Simulation summary

amorphous HfO$_{2}$ with 6.7 OH/nm², reaction [C5H13O2Si]* + Ru(EtCp)2 → EtCp* + [C5H13O2Si]Ru(EtCp)* (Ru(EtCp)2 = bis(ethylcyclopentadienyl)ruthenium) at a full inhibitor layer of trimethoxy(propyl)silane (bound by Si(nPr)(OMe)3 + H* → SiC5H13O2* + CH4O; 2.5 per nm²), 1.19 nm² periodic slab model / ωB97M-V//r²SCAN+rVV10 (remark: not checked against measurements; from a constrained structure, not a true saddle; one patch of a glass that a learned potential made) / apparent barrier (transition state vs. separated reactants) 3.94 eV / barrier height measured from the adsorbed state 4.82 eV